layer of (001)-oriented m-HfO₂ with an amorphous SiO₂ underlayer, O atom (bonded to 2 Hf at 1.90 to 1.99 Å with an angle of 116°; 3.6 Å from the defect's centre; 0.2 Å into the monoclinic HfO2 from the interface) at Y on Hf's site (charge -1; 0.9 Å into the monoclinic HfO2 from the interface) in a stack
functional: PBEsol ΔSCF on HSE06 geometries
remark: atoms' shifts narrowly missed their lab check; one small model of the interface
core-level O 1s binding-energy shift (relative to the same atom without the defect): -0.48 eV
initial-state part of the O 1s shift (relative to the same atom without the defect): -0.49 eV
final-state (screening) part of the O 1s shift (relative to the same atom without the defect): 0.01 eV

amorphous In₃GaZn₂O₈ capped with amorphous HfO₂, O atom (bonded to 3 Hf at 2.03 to 2.12 Å; 2.4 Å from the defect's centre; 3.2 Å into the amorphous HfO2 from the interface) at an O vacancy (charge 0; 5.5 Å into the amorphous HfO2 from the interface) in a stack
functional: r2SCAN ΔSCF on HSE06 geometries
remark: atoms' shifts narrowly missed their lab check; one small model of the interface
core-level O 1s binding-energy shift (relative to the same atom without the defect): 0.05 eV

bare monoclinic HfO2(001), O atom (in C6H15O3Si; bonded to C and Si, and to Hf of the surface; O-C 1.49 Å, O-Si 1.70 Å, O-surface Hf 2.26 Å) of reacted Si(OEt)4 (split into C6H15O3Si (on Hf and O) and C2H5O (on Hf)), coverage 0.95 per nm²
functional: PBEsol ΔSCF on r2SCAN+rVV10 geometries
remark: not checked against measurements; the surface is metastable, as it has a lower form; other products may be lower
core-level O 1s binding-energy shift (relative to O bonded to C and Si in gaseous Si(OEt)4): 1.77 eV

In-Ga-Zn oxide (amorphous, 1:2:1 metal atomic ratio), O atom (neighbours Ga at 1.87 Å (which has 4 O), Ga at 1.92 Å (3 O), Zn at 2.02 Å (4 O), In at 2.31 Å (6 O); 3.04 Å from the defect) at interstitial H (charge -1; as H on metal; nearest metals Ga at 1.5 Å, Zn at 2.3 Å, Ga at 3.1 Å, Ga at 3.2 Å and Ga at 3.2 Å)
functional: LAK ΔSCF on r2SCAN geometries
remark: not checked against measurements; a learned potential made the glass; usually not the lowest form at this charge; without the cell's charged background, about 0.2 eV higher per unit of positive charge
core-level O 1s binding-energy shift (relative to its element's mean in the defect-free film): 0.76 eV

amorphous InGaZnO₄ capped with amorphous HfO₂, O atom (bonded to 3 Hf at 2.10 to 2.14 Å; 5.7 Å into the amorphous HfO2 from the interface) in a stack
functional: PBEsol ΔSCF on HSE06 geometries
remark: atoms' shifts narrowly missed their lab check; one small model of the interface
core-level O 1s binding-energy shift (relative to the mean line inside the amorphous HfO2): -0.02 eV
initial-state part of the O 1s shift (relative to the mean line inside the amorphous HfO2): 0.02 eV
final-state (screening) part of the O 1s shift (relative to the mean line inside the amorphous HfO2): -0.04 eV

amorphous Ga-Zn oxide (Ga:Zn = 1:5), O atom (of a hydroxyl; neighbours Zn at 1.98 Å (which has 4 O), Zn at 2.07 Å (5 O), Zn at 2.40 Å (5 O); H at 0.977 Å; 0.98 Å from the defect) at interstitial H (charge +1; as a hydroxyl; nearest metals Zn at 2.4 Å, Zn at 2.5 Å, Zn at 2.6 Å, Zn at 2.8 Å and Zn at 2.8 Å)
functional: LAK ΔSCF on r2SCAN geometries
remark: a learned potential made the glass; without the cell's charged background, about 0.2 eV higher per unit of positive charge
core-level O 1s binding-energy shift (relative to its element's mean in the defect-free film): 0.95 eV

clean hexagonal La₂O₃(0001), surface O atom (bonded to H and 3 La; 0.4 Å above the adsorbate-free surface's top heavy atom) beside reacted acetylacetone (enol) (split into C5H7O2 (on La) and H (on O)), adsorbed at an areal density of 0.83/nm²
functional: HSE06 ΔSCF on r2SCAN+rVV10 geometries
remark: its lab check passed, but had no case like this; the substrate's O line converged slowly; other products may be lower; a little less sure, as it converged slowly
core-level O 1s binding-energy shift (relative to the substrate's own line): 2.74 eV

amorphous InGa₃Zn₂O₈ capped with amorphous Al₂O₃, O atom (bonded to 2 Al at 1.76 to 1.78 Å and 1 Ga at 1.85 Å; 2.0 Å from the defect's centre; 0.5 Å into the amorphous Al2O3 from the interface) at an O vacancy (charge +2; 1.9 Å into the amorphous Al2O3 from the interface) in a stack
functional: r2SCAN ΔSCF on HSE06 geometries
remark: atoms' shifts narrowly missed their lab check; one small model of the interface
core-level O 1s binding-energy shift (relative to the same atom without the defect): 0.99 eV

a-InGaO (In:Ga = 2:1), O atom (neighbours Ga at 1.84 Å (which has 4 O), In at 2.18 Å (6 O), In at 2.26 Å (5 O); 2.58 Å from the defect) at interstitial H (charge -1; as H on metal; nearest metals Ga at 1.6 Å, In at 2.5 Å, In at 2.8 Å, In at 3.0 Å and Ga at 3.2 Å)
functional: LAK ΔSCF on r2SCAN geometries
remark: not checked against measurements; a learned potential made the glass; usually not the lowest form at this charge; without the cell's charged background, about 0.2 eV higher per unit of positive charge
core-level O 1s binding-energy shift (relative to its element's mean in the defect-free film): 0.09 eV

amorphous In-Ga oxide (In:Ga = 1:5), O atom (neighbours Ga at 1.88 Å (which has 5 O), Ga at 1.92 Å (5 O), Ga at 1.92 Å (5 O)), defect-free, quenched sample 7
functional: HSE06 ΔSCF on r2SCAN geometries
remark: not checked against measurements; a learned potential made the glass
core-level O 1s binding-energy shift (relative to its element's mean in the defect-free film): -0.37 eV

clean MgO(100), O atom (bonded to C, and to Mg of the surface; one of 2 alike) of intact adsorbed CoCp(CO)2, adsorbed at an areal density of 0.71/nm²
functional: r2SCAN ΔSCF on r2SCAN+rVV10 geometries
remark: not checked against measurements; less sure, as electrons probably drifted into a level that the hole pulls down
core-level O 1s binding-energy shift (relative to O bonded to C in gaseous CoCp(CO)2): -0.33 eV
final-state (screening) part of the O 1s shift (relative to O bonded to C in gaseous CoCp(CO)2): -0.95 eV

HfO₂/SiO₂ on a (001)-oriented silicon substrate, O atom (bonded to 1 Si at 1.69 Å and 2 Hf at 1.99 to 2.32 Å; 2.0 Å from the defect's centre; 0.3 Å into the amorphous SiO2 from the SiO2/HfO2 interface nearest the channel's upper face) at an O vacancy (charge 0; 0.5 Å into the amorphous SiO2 from the SiO2/HfO2 interface nearest the channel's upper face) in a stack
functional: r2SCAN ΔSCF on HSE06 geometries
remark: atoms' shifts narrowly missed their lab check; one small model of the interface; a final state kept from drawing electrons into an empty level
core-level O 1s binding-energy shift (relative to the mean line inside the amorphous SiO2 on the channel's upper face without the defect): 0.20 eV

a-InZnO (In:Zn = 1:1), O atom (of a hydroxyl; neighbours Zn at 1.99 Å (which has 4 O), Zn at 2.02 Å (5 O), Zn at 2.08 Å (4 O); H at 0.985 Å; 0.99 Å from the defect) at interstitial H (charge -1; as a hydroxyl; nearest metals In at 2.2 Å, Zn at 2.3 Å, Zn at 2.3 Å, Zn at 2.5 Å and Zn at 2.8 Å)
functional: r2SCAN ΔSCF
remark: a learned potential made the glass; it may ionize in a larger cell; metals trap two of the electrons, and in HSE06 such forms are almost never as stable as charge +1; without the cell's charged background, about 0.2 eV higher per unit of positive charge
core-level O 1s binding-energy shift (relative to its element's mean in the defect-free film): 1.58 eV

Hf₀.₅Zr₀.₅O₂/SiO₂ on a (001)-oriented silicon substrate, O atom (bonded to 1 Si at 1.63 Å and 1 Hf at 1.97 Å with an angle of 142°; 0.8 Å from the defect's centre; 0.8 Å into the amorphous SiO2 from the SiO2/Hf0.5Zr0.5O2 interface nearest the channel's lower face) at an O vacancy (charge 0; 0.8 Å into the amorphous SiO2 from the SiO2/Hf0.5Zr0.5O2 interface nearest the channel's lower face) in a stack
functional: r2SCAN ΔSCF on HSE06 geometries
remark: atoms' shifts narrowly missed their lab check; one small model of the interface; atoms move off their sites
core-level O 1s binding-energy shift (relative to the same atom without the defect): -1.55 eV

amorphous InGa₃Zn₂O₈ capped with amorphous HfO₂, O atom (bonded to 1 H at 1.00 Å and 3 Hf at 2.17 to 2.31 Å; bonded to the added H; 3.3 Å into the amorphous HfO2 from the interface) at an O vacancy with added 2 H (charge +4; 1.0 Å into the amorphous HfO2 from the interface) in a stack
functional: PBEsol ΔSCF on HSE06 geometries
remark: atoms' shifts narrowly missed their lab check; one small model of the interface; includes a wider rearrangement of the stack; the passivant doesn't stay bonded at the defect
core-level O 1s binding-energy shift (relative to the same atom without the defect): 1.71 eV
initial-state part of the O 1s shift (relative to the same atom without the defect): 1.17 eV
final-state (screening) part of the O 1s shift (relative to the same atom without the defect): 0.54 eV

orthorhombic Hf0.5Zr0.5O2(100) on amorphous SiO2, O atom (bonded to 2 Hf at 2.06 to 2.59 Å and 2 Zr at 2.07 to 2.15 Å; 2.8 Å from the defect's centre; 2.9 Å into the orthorhombic Hf0.5Zr0.5O2 from the interface) at an O vacancy (charge +1; spin moment 1 μB; 4.5 Å into the orthorhombic Hf0.5Zr0.5O2 from the interface) in a stack
functional: PBEsol ΔSCF on HSE06 geometries
remark: atoms' shifts narrowly missed their lab check; one small model of the interface; the alloy is an ordered stand-in; the mean of any spin-split line
core-level O 1s binding-energy shift (relative to the same atom without the defect): 0.20 eV

amorphous In-Ga-Zn oxide (In:Ga:Zn = 3:2:1), O atom (neighbours Zn at 1.99 Å (which has 4 O), In at 2.07 Å (6 O), In at 2.11 Å (6 O), In at 2.61 Å (5 O); 2.44 Å from the defect) at interstitial H (charge -1; as H on metal; nearest metals In at 1.8 Å, In at 1.9 Å, Zn at 3.0 Å, In at 3.2 Å and Ga at 3.2 Å)
functional: r2SCAN ΔSCF
remark: not checked against measurements; a learned potential made the glass; usually not the lowest form at this charge; includes a lasting rearrangement of the glass; without the cell's charged background, about 0.2 eV higher per unit of positive charge
core-level O 1s binding-energy shift (relative to its element's mean in the defect-free film): -0.20 eV

amorphous In-Ga oxide (In:Ga = 1:2), O atom (of a hydroxyl; neighbours Ga at 1.98 Å (which has 5 O), In at 2.16 Å (6 O), In at 2.51 Å (7 O); H at 1.002 Å; 1.0 Å from the defect) at interstitial H (charge +1; as a hydroxyl; nearest metals Ga at 2.3 Å, Ga at 2.4 Å, In at 2.5 Å, Ga at 3.0 Å and In at 3.0 Å)
functional: r2SCAN ΔSCF
remark: a learned potential made the glass; without the cell's charged background, about 0.2 eV higher per unit of positive charge
core-level O 1s binding-energy shift (relative to its element's mean in the defect-free film): 0.88 eV

SiO₂(101) (α-cristobalite, single SiOH: 4.9 nm⁻²), O atom (in C4H11HfO3; bonded to C and Hf; one of 2 alike) of the adsorbed product of the step O-Hf(OEt)3* + H2O → O-Hf(OH)(OEt)2* + EtOH (earlier: Hf(OEt)4 monomer binds at O-H and loses OEt as EtOH), adsorbed at an areal density of 0.61/nm²
functional: r2SCAN ΔSCF on r2SCAN+rVV10 geometries
remark: not checked against measurements; the product may have lower forms
core-level O 1s binding-energy shift (relative to O bonded to C and Hf in gaseous Hf(OEt)4, a mean over 4 such atoms): 0.39 eV
initial-state part of the O 1s shift (relative to O bonded to C and Hf in gaseous Hf(OEt)4, a mean over 4 such atoms): 0.93 eV
final-state (screening) part of the O 1s shift (relative to O bonded to C and Hf in gaseous Hf(OEt)4, a mean over 4 such atoms): -0.54 eV

pristine rutile TiO₂(110), O atom (in C5HF6O2; bonded to C, and to Ti of the surface; one of 2 alike) of reacted hexafluoroacetylacetone (enol) (split into C5HF6O2 (on Ti) and H (on O)), adsorbed at an areal density of 0.87/nm²
functional: r2SCAN ΔSCF on r2SCAN+rVV10 geometries
remark: not checked against measurements; other products may be lower
core-level O 1s binding-energy shift (relative to O bonded to C in gaseous Hhfac): -1.13 eV
initial-state part of the O 1s shift (relative to O bonded to C in gaseous Hhfac): 0.51 eV
final-state (screening) part of the O 1s shift (relative to O bonded to C in gaseous Hhfac): -1.64 eV

SiO2 on the polar faces of 4H-SiC, O atom (bonded to 2 Si at 1.65 to 1.69 Å with an angle of 144°; 1.1 Å from the defect's centre; 0.4 Å into the 4H-SiC from the interface at the Si face (0001) of 4H-SiC) at a C vacancy (charge 0; 1.3 Å into the 4H-SiC from the interface at the Si face (0001) of 4H-SiC) in a stack
functional: HSE06 ΔSCF
remark: atoms' shifts narrowly missed their lab check; one small model of the interface; atoms move off their sites
core-level O 1s binding-energy shift (relative to the same atom without the defect): -0.09 eV

amorphous Al2O3 on amorphous InGaZn4O7, O atom (bonded to 1 H at 0.97 Å, 1 Ga at 1.88 Å, 1 Zn at 1.96 Å and 1 In at 2.30 Å; bonded to the added H; 4.2 Å into the amorphous InGaZn4O7 from the interface) at C on O's site with added H (charge +7; 2.8 Å into the amorphous InGaZn4O7 from the interface) in a stack
functional: r2SCAN ΔSCF on HSE06 geometries
remark: atoms' shifts narrowly missed their lab check; one small model of the interface; includes a wider rearrangement of the stack; an unsure alignment; atoms move off their sites
core-level O 1s binding-energy shift (relative to the mean line inside the amorphous InGaZn4O7 without the defect): 2.99 eV

α-quartz GeO₂, complex formed by H in an interstitial position and Al at the Ge position, charge 0, atom: O with 1 Ge at 1.71 Å and 1 Al at 1.73 Å, 1.7 Å from the defect
functional: r2SCAN ΔSCF
remark: such values missed their lab check
core-level O 1s binding-energy shift (relative to the perfect crystal): -0.84 eV
initial-state part of the O 1s shift (relative to the perfect crystal): -1.10 eV
final-state (screening) part of the O 1s shift (relative to the perfect crystal): 0.26 eV

melt-quenched amorphous InGaZnO₄ (quench rate 3 K/ps), O atom (of those within 4 Å) whose 1s level changes most at an O vacancy holding one H (charge +1)
functional: HSE06 ΔSCF on r2SCAN geometries
remark: not checked against measurements; a learned potential made the glass; without the cell's charged background, about 0.2 eV higher per unit of positive charge; some sites include a lasting rearrangement of the glass
core-level O 1s binding-energy shift (relative to its element's mean in the defect-free film, mean over 24 sites): -0.04 eV
core-level O 1s binding-energy shift (relative to its element's mean in the defect-free film, lowest of 24 sites): -1.25 eV
core-level O 1s binding-energy shift (relative to its element's mean in the defect-free film, highest of 24 sites): 0.93 eV
core-level O 1s binding-energy shift (relative to its element's mean in the defect-free film, mean over the 4 sites where it's bonded to 1 In and 2 Ga): 0.37 eV
core-level O 1s binding-energy shift (relative to its element's mean in the defect-free film, mean over the 3 sites where it's bonded to 1 In, 1 Ga and 1 Zn): -0.26 eV

hydroxylated monoclinic ZrO2(-111), with 4.5 bridging OH per nm², O atom (bonded to C; accepting an H bond from O) of intact adsorbed CoCp(CO)2, coverage 0.75 per nm²
functional: r2SCAN ΔSCF on r2SCAN+rVV10 geometries
remark: not checked against measurements
core-level O 1s binding-energy shift (relative to O bonded to C in gaseous CoCp(CO)2): -0.40 eV
initial-state part of the O 1s shift (relative to O bonded to C in gaseous CoCp(CO)2): 0.74 eV
final-state (screening) part of the O 1s shift (relative to O bonded to C in gaseous CoCp(CO)2): -1.14 eV

SiO₂/Si(001) under 1.5% biaxial compressive strain, O atom (bonded to 1 H at 1.05 Å and 2 Si at 1.72 Å; bonded to the added H; 4.2 Å into the amorphous SiO2 from the interface) at interstitial H (charge +1; 4.8 Å into the amorphous SiO2 from the interface) in a stack
functional: HSE06 ΔSCF
remark: atoms' shifts narrowly missed their lab check; one small model of the interface
core-level O 1s binding-energy shift (relative to the mean line inside the amorphous SiO2 without the defect): 2.84 eV

bare 4H-SiC(11-20), O atom (bonded to H and C, and to Si of the surface) of intact adsorbed MeOH, coverage 0.93 per nm²
functional: r2SCAN ΔSCF on r2SCAN+rVV10 geometries
remark: not checked against measurements; at best metastable, as a reacted form is lower
core-level O 1s binding-energy shift (relative to O bonded to H and C in gaseous MeOH): 0.14 eV
initial-state part of the O 1s shift (relative to O bonded to H and C in gaseous MeOH): 2.97 eV
final-state (screening) part of the O 1s shift (relative to O bonded to H and C in gaseous MeOH): -2.83 eV

a-InGaO (In:Ga = 3:1), O atom (of a hydroxyl; neighbours In at 2.21 Å (which has 5 O), In at 2.22 Å (4 O); H at 0.987 Å; 0.99 Å from the defect) at interstitial H (charge -1; as a hydroxyl; nearest metals In at 2.5 Å, In at 2.6 Å, In at 2.8 Å, In at 3.0 Å and In at 3.3 Å)
functional: HSE06 ΔSCF on r2SCAN geometries
remark: a learned potential made the glass; it may ionize in a larger cell; metals trap two of the electrons, and in HSE06 such forms are almost never as stable as charge +1; without the cell's charged background, about 0.2 eV higher per unit of positive charge
core-level O 1s binding-energy shift (relative to its element's mean in the defect-free film): 1.26 eV

amorphous In-Zn oxide (In:Zn = 2:1), O atom (neighbours Zn at 2.06 Å (which has 4 O), In at 2.12 Å (5 O), In at 2.16 Å (5 O), In at 2.52 Å (6 O); 1.9 Å from the defect) at an O vacancy (charge +2; the missing O was bonded to 3 In; nearest metals In at 1.9 Å, In at 2.2 Å, In at 2.5 Å, In at 3.0 Å and In at 3.2 Å)
functional: LAK ΔSCF on r2SCAN geometries
remark: not checked against measurements; a learned potential made the glass; without the cell's charged background, about 0.2 eV higher per unit of positive charge
core-level O 1s binding-energy shift (relative to its element's mean in the defect-free film): 0.18 eV

In-Ga-Zn oxide (amorphous, 2:3:1 metal atomic ratio), O atom (neighbours Ga at 1.82 Å (which has 4 O), Ga at 1.86 Å (4 O), In at 2.19 Å (5 O); 3.24 Å from the defect) at an O vacancy holding one H (charge -1; as H on metal; the missing O was bonded to 1 In, 1 Ga and 2 Zn; nearest metals Zn at 1.8 Å, Zn at 1.9 Å, Ga at 2.1 Å, In at 2.4 Å and In at 3.4 Å)
functional: HSE06 ΔSCF on r2SCAN geometries
remark: not checked against measurements; a learned potential made the glass; metals trap two of the electrons, and in HSE06 such forms are almost never as stable as charge +1; without the cell's charged background, about 0.2 eV higher per unit of positive charge
core-level O 1s binding-energy shift (relative to its element's mean in the defect-free film): 0.26 eV

a-GaZnO (Ga:Zn = 1:1), O atom (neighbours Ga at 1.83 Å (which has 4 O), Zn at 1.96 Å (4 O), Zn at 2.10 Å (5 O), Zn at 2.19 Å (3 O); 2.8 Å from the defect) at interstitial H (charge -1; as H on metal; nearest metals Zn at 1.6 Å, Zn at 1.6 Å, Ga at 2.7 Å, Ga at 3.0 Å and Ga at 3.4 Å)
functional: LAK ΔSCF on r2SCAN geometries
remark: not checked against measurements; a learned potential made the glass; usually not the lowest form at this charge; includes a lasting rearrangement of the glass; without the cell's charged background, about 0.2 eV higher per unit of positive charge
core-level O 1s binding-energy shift (relative to its element's mean in the defect-free film): 0.18 eV

amorphous ZrO2 on amorphous SiO2, O atom (bonded to 2 Si at 1.62 to 1.63 Å and 1 Zr at 2.73 Å; 3.8 Å from the defect's centre; 0.7 Å into the amorphous SiO2 from the interface) at interstitial H (charge -1; 0.4 Å into the amorphous SiO2 from the interface) in a stack
functional: r2SCAN ΔSCF on HSE06 geometries
remark: atoms' shifts narrowly missed their lab check; one small model of the interface; includes a wider rearrangement of the stack
core-level O 1s binding-energy shift (relative to the same atom without the defect): -0.71 eV